First-principles data

At the WC level, BaSrMoWO8 in I-4m2 shows a mixing energy relative to BaSrMo2O8 and BaSrW2O8 in the I-4m2 structure of -0.787 meV atom⁻¹.